Calculated properties

Nb on W's site next to interstitial H in 2H-WSe2 [P63/mmc] (2H polytype, at the measured lattice, charge 0, atom: Se with 2 W at 2.53 Å and 1 Nb at 2.55 Å, 2.6 Å from the defect) was studied in r²SCAN ΔSCF (remark: such values missed their lab check, which had only other elements), where its core-level Se 3d binding-energy shift (relative to the perfect crystal) equals -0.25 eV, its initial-state part of the Se 3d shift (relative to the perfect crystal) equals -0.24 eV and its final-state (screening) part of the Se 3d shift (relative to the perfect crystal) equals -0.01 eV.
One impact of a neutral 50 eV Ar atom on rearranged NH2/NH-functionalized a-Si3N4 surface (incident at 55° from the normal, on a line that passes 1.34 Å from H 2.4 Å below the top and 1.36 Å from N 3.0 Å below the top, slab at 0 K, depths below the host's highest atom, negative above it) was studied in r²SCAN molecular dynamics (remark: one trajectory, not a mean; a learned potential made the glass), where its gain in potential energy (at 0.8 fs) equals -0.02 eV, its gain in potential energy (at 5 fs) equals 0.02 eV, its gain in potential energy (at 9.2 fs) equals 0.20 eV, its gain in potential energy (at 13.4 fs) equals 0.77 eV, its gain in potential energy (at 17.6 fs) equals 2.48 eV and its gain in potential energy (at 22 fs) equals 5.89 eV.
Co on Zr's site in monoclinic ZrO2 [P21/c] (charge 0, spin 5/2, about C1 symmetry, nucleus: Co with 6 O at 1.84 to 2.15 Å, part of the defect and with the most spin) was studied in HSE06 (remark: transition-metal guests' couplings missed their lab check; the orbital term is left out, and may be large), where its principal ⁵⁹Co hyperfine value (smallest in size) equals -58.4 MHz, its principal ⁵⁹Co hyperfine value (middle in size) equals -156 MHz, its principal ⁵⁹Co hyperfine value (largest in size) equals -177 MHz and its core-polarization part of the isotropic ⁵⁹Co hyperfine coupling equals -167 MHz.
Within PBEsol ΔSCF on r²SCAN+rVV10 geometries, a surface Ir atom (bonded to 9 Ir, and to O of the adsorbate; 1.2 Å below the adsorbate-free surface's top heavy atom) beside reacted MoOCl4 (split into Cl3MoO (on Ir and O) and Cl (on Ir)) on Ir(111) with one fcc-bound O atom per four top-layer Ir atoms (2×2 periodicity) (coverage 0.98 per nm²) (remark: its lab check passed, but had no case like this; other products may be lower) is found to have a core-level Ir 4f7/2 binding energy (from the Fermi level, calibrated to one measured line) of 60.61 eV and a core-level Ir 4f7/2 binding-energy shift (relative to the substrate's own line) of -0.20 eV.
Within B3LYP-D4/C-PCM, the third transition state in the aqueous cleavage of the Si-N bond of SiF3-NHCH3 (a cluster model of SiCN) by H3PO4 (3 further explicit waters, etchant at 1 mol/L, associative path; at this point: Si-O forms) is found to have a Si-N distance (bond to the leaving group) of 1.927 Å, a magnitude of the imaginary frequency of 84 cm-1, a Si-O distance (forming bond) of 2.998 Å and an angle between the forming bond and the bond to the leaving group of 91 degrees.
one O atom on unsupported pristine monolayer WSe2 in the 1H phase (at the transition state for passing through) was studied in HSE06-D3(BJ) on r²SCAN+rVV10 geometries (remark: the highest hop lies on one face, not in the crossing), where its theoretical gap between the filled and empty levels at Γ (in a periodic sheet of 81 atoms) equals 1.52 eV.
Within r²SCAN with half a core hole, an O atom (of a hydroxyl; neighbours Ga at 1.93 Å (which has 4 O), Zn at 2.13 Å (4 O), Zn at 2.19 Å (4 O); H at 0.993 Å; 0.99 Å from the defect) at interstitial H (charge +1; as a hydroxyl; nearest metals Zn at 2.4 Å, Ga at 2.5 Å, Zn at 2.6 Å, Ga at 2.6 Å and Zn at 2.8 Å) in amorphous Ga-Zn-O with Ga:Zn = 1:5 (1 eV broadening, energy scale calibrated to ZnO's measured peak) (remark: such values missed their lab check; a learned potential made the glass) is found to have an onset of the O K-edge absorption (where the cross-section reaches 0.25 Mb) of 534.23 eV, a centroid of the O K-edge absorption (over 528 to 548 eV) of 540.05 eV and a peak energy of the O K-edge absorption (the only peak) of 539.7 eV.
Within r²SCAN+rVV10, the reaction NH3(g) → NH2* + H* (dissociative adsorption; NH2 goes to the In atom and H to the N atom) at two top atoms that face each other across a trough (bare In and bare N) on clean (10-10)-oriented InN surface (1.61 nm² cell) is found to have a length of the new N-In bond in the product of 2.11 Å and a length of the new H-N bond in the product of 1.03 Å.
Within HSE06, the Ga–Co complex (Ga(Si)–Co(i)) in Si (charge 0, spin 1, about C3v symmetry, nucleus: Si with 4 Si at 2.35 to 2.36 Å, 4.49 Å from the atom with the most spin, mean of 6 alike) is found to have a net spin on the atom (in its Voronoi cell) of 0.006 electrons, a net s spin on the atom (in its PAW sphere) of 0.001 electrons and a net p spin on the atom (in its PAW sphere) of 0.002 electrons.
A C atom (in C11H19O2; bonded to 3 H and C; one of 6 alike) of reacted 2,2,6,6-tetramethyl-3,5-heptanedione (enol) (split into C11H19O2 (on Mo) and H (on O)) on Mo(110) surface with a 1/2 ML (2×1) oxygen overlayer in threefold sites (coverage 0.55 per nm²) was studied in RPBE ΔSCF on r²SCAN+rVV10 geometries (remark: its lab check passed, but had no case like this; other products may be lower), where its core-level C 1s binding energy (from the Fermi level, calibrated to one measured line) equals 284.90 eV.
an Al vacancy near the interface of pseudomorphic Al0.25Ga0.75N on GaN(0001) (1.0 Å into the Al0.25Ga0.75N from interface 2, the N face, (000-1), of GaN against Al0.25Ga0.75N, at a site bonded to 4 N) was studied in HSE06 (remark: one site in one model; a metastable level; a broken-symmetry spin state; this method missed its lab check), where its vertical level above valence band of GaN (charge +1 to 0) equals 1.04 eV, its relaxation energy after the vertical transition (charge +1 to 0) equals 0.36 eV, its vertical level above valence band of GaN (charge 0 to +1) equals 0.34 eV, its relaxation energy after the vertical transition (charge 0 to +1) equals 0.35 eV and its mass-weighted displacement ΔQ between the charge states (+1/0) equals 1.6 amu^½ Å.
Within optB88-vdW//rev-vdW-DF2, the SiHBr3* → SiHBr2* + Br* step on ZrSi2(021) with Si termination and axes c < a < b (remark: not checked against measurements) is found to have a reaction energy (each species adsorbed separately) of -1.66 eV.
The band of the C-H stretch of CH bonded to two C and Hf (5 modes per cell) at the reacting site before the step O-H* + (O)2Hf(C5H5)(NMe2)* → (O)3Hf(C5H5)* + HNMe2 (earlier: HfCp(NMe2)3 binds at O-H and loses NMe2 as HNMe2, then the grafted group loses NMe2 as HNMe2 to another O-H) on amorphous SiO2 surface with 4.1 OH groups per nm² (1.5 nm² cell) was studied in rev-vdW-DF2 (remark: one small patch, and a learned potential made the glass), where its mean length of the stretching bonds equals 1.090 Å.
Within r²SCAN on r²SCAN+rVV10 geometries, P-doped 2H-WSe2 (P63/mmc) with 2.08% of Se sites substituted (6.7×10²⁰ cm⁻³) (bulk layered crystal, periodic array of neutral dopants, at the undoped r2SCAN+rVV10 lattice, no spin-orbit coupling) (remark: not checked against measurements) is found to have a shift of the valence band edge on doping (aligned at the host's cores) of 0.117 eV, a spectral weight kept by the valence band edge of 89 %, a share of the valence band edge on P of 5.4 %, a shift of the conduction band edge on doping (aligned at the host's cores) of 0.033 eV, a spectral weight kept by the conduction band edge of 98 % and a share of the conduction band edge on P of 0.2 %.
Al on Si's site next to Sc on Si's site in 4H-SiC [P63mc] (4H polytype, charge -1, spin 1/2, on the hexagonal site of Si and the quasi-cubic site of Si, about Cs symmetry, nucleus: C with 2 Si at 1.83 Å, 1 Al at 1.99 Å and 1 Sc at 2.14 Å, with the most spin) was studied in HSE06, where its principal ¹³C hyperfine value (smallest in size) equals -0.62 MHz, its principal ¹³C hyperfine value (middle in size) equals -1.35 MHz, its principal ¹³C hyperfine value (largest in size) equals 168 MHz and its core-polarization part of the isotropic ¹³C hyperfine coupling equals -64.7 MHz.
Within optB88-vdW//rev-vdW-DF2, the reaction MoBr4* → MoBr3* + Br* on Si-terminated tetragonal MoSi2(112) precovered with 6.5 CH3 per nm² (1.24 nm² cell) (remark: the same calculation in rev-vdW-DF2 missed its lab check on clean surfaces' barriers; the layer has a lower arrangement that the search missed; the surface itself rearranges; the layer rearranges into a higher form than its reference, and a lower one may exist; may include a further rebuilding of the surface; it binds differently on the clean surface) is found to have an energy of the transition state less that on the clean surface, both relative to the gas of 3.56 eV.